DFT results

formula; symmetry; functional; result
Ti4NbCo; P4/mmm; PBEsol; lowest optical phonon at the zone centre (negative if imaginary) 83.81 cm⁻¹
ScMoCr4; F-43m; HSE06; formation energy 0.82 eV per atom